First-principles data

With transition-state theory on rev-vdW-DF2//r²SCAN+rVV10, we obtain for the reaction O-H* + HfCp2Me2 → O-Hf(C5H5)2Me* + CH4 (HfCp2Me2 = bis(cyclopentadienyl)dimethylhafnium) at a full inhibitor layer of acetic acid (bound by AcOH + OH* → C2H3O2* + H2O; 3.4 per nm²) on non-crystalline SiO2 with 4.1 surface OH groups per square nanometer (1.45 nm² periodic slab, gas held at 10 Pa) (remark: not checked against measurements; a spectator ligand has slipped on or left its metal; one patch of a glass that a learned potential made; the slab has a lower form; with estimated vibrations) a log10(net TOF / s⁻¹) at 150 °C, without competing reactions of -12.9, a log10(net TOF / s⁻¹) at 250 °C, without competing reactions of -10.8 and a log10(net TOF / s⁻¹) at 350 °C, without competing reactions of -9.4.